Formula & Symmetry & System & Method & Result \\
\hline
ZnBi$_2$O$_4$ & C2/m, monoclinic & - & SevenNet-l3i5 (machine-learned potential) & softest optical mode frequency at q = 0 (negative if unstable) -30.14 cm^-1 \\
thortveitite (Sc2Si2O7) & C2/m & Cr substituting for Si, 1 in 8 & r²SCAN & substitution energy 3.30 eV \\
AlInGa10P8As4 & Cm & - & GGA-PBEsol & average volume per atom 21.4 Å3/atom \\
MgZn2P2 & - & (11-20) film, about 8 Å thick (on the ordered crystal's own axes), with Be for the outermost Zn & r²SCAN & electron affinity (EA) 3.45 eV \\
Ti4AuZn & P4/mmm & Nb substituting for Ti (next to 8 Ti and 4 Zn), 1 in 16 & rVV10 & density of states N(E) averaged over approximately E$_F$ ± 0.4 eV 0.853 states/eV per atom \\
CaInVF$_6$ & P312, trigonal & - & CAM-B3LYP & computed energy gap between occupied and unoccupied states 6.601 eV; largest atomic spin magnetic moment 1.656 μ_B \\
Rh$_2$CoAl$_3$ & P4/mmm, tetragonal & - & GGA-PBEsol & density of states N(E) averaged over approximately E$_F$ ± 0.4 eV 0.328 states/eV per atom; electron spin polarization in an energy window around E$_F$ 7.81 %; largest atomic spin magnetic moment 0.276 μ_B \\
Y$_4$Pd$_2$Ag (10$\bar{1}$1) & R$\bar{3}$m, rhombohedral & 8.4 Å film & HSE & work function 2.82 eV \\